RhPS (space group No. 146) | r²SCAN+rVV10 | shear modulus: 116 GPa | Young's modulus: 286 GPa
Ca5SnSi2O8I4 (space group No. 1) | r2SCAN meta-GGA | volume: 21 Å³/atom
YScPo2 (space group P-3m1) | r2SCAN meta-GGA | bulk modulus: 54 GPa
NaCaI3 (space group No. 161) | DD-r²SCANH with spin-orbit coupling | calculated band gap: 6.0 eV
Mg4FeO5 (space group I4/m) | r²SCAN+U | formation energy: -2.7 eV/atom
Ca2BeN2 (space group No. 139) | r2SCAN meta-GGA | magnetic moment: 0.0 μB/atom
Na2CrO2 (space group P-3m1) | r2SCAN meta-GGA | formation energy: -1.7 eV/atom
Ga2Te5 (space group No. 87), temperature: 300 | Boltzmann equation in r²SCAN+rVV10 (remark: relaxed again to a volume 9% larger than its try's) | mean lattice thermal conductivity in r2SCAN with dispersion forces at 300 K: 3.1 W/(m K) | lattice thermal conductivity in its worst direction at 300 K by the Boltzmann equation in r2SCAN: 2.52 W/(m K) | ratio of the best direction's lattice thermal conductivity to the worst's at 300 K by the Boltzmann equation in r2SCAN: 1.69 | mean width of the phonons, as a share of their frequency, at 300 K by the Boltzmann equation in r2SCAN: 1.18 % | share of the lattice thermal conductivity that is tunnelling between modes at 300 K by the Boltzmann equation in r2SCAN: 1.53 %